Formula; Symmetry; Method; Remark; E_mix (ref. ZrSi₂O₆ and GeSi₂O₆, both C222) [meV per atom]
ZrGeSi₄O₁₂; C222; rigid-ion Morse (force field); doubtful: the cell and its end members may not have kept one structure; 12.20